Formula & Symmetry & Case & Method & Result \\
\hline
Al3CrO6 & R3 & gap: HSE06, wavelength: 589, thickness: 500 & r²SCAN+U & calculated Kane energy of the transition across the least direct gap 0.00 eV \\
AgMnO2 & C2/m & - & r²SCAN+U & density 6.55 g/cm³; energy above competing phases 69 meV/atom; states at Fermi level 0.44 per eV per atom \\
TaW2ReB4 & Pmm2 & - & DFT (r2SCAN) & shear modulus 167 GPa; Young's modulus 431 GPa \\
orthorhombic TmNiSi$_2$ & Cmcm & - & DFT (PBE) & shear modulus 63.4 GPa; Young's modulus 163 GPa \\
hexagonal TiCrP & P$\bar{6}$2m & - & DFT (PBE) & density 5.66 g/cm³; energy above competing phases -154 meV/atom; cohesive energy 5.26 eV/atom; states at Fermi level 0.58 per eV per atom \\
tetragonal BaRh$_2$Sn$_2$ & P4/nmm & spin-unpolarized & DFT (r2SCAN) & formation energy -0.6 eV per atom \\
triclinic Li$_2$NiF$_5$ & P$\bar{1}$ & - & r²SCAN+U & formation energy -2.5 eV per atom \\
hexagonal ordered Cs$_{2.5}$Li$_{0.5}$Sb & P6$_3$/mmc & - & DFT (PBE) & density 3.62 g/cm³; energy above competing phases 0 meV/atom; cohesive energy 1.74 eV/atom \\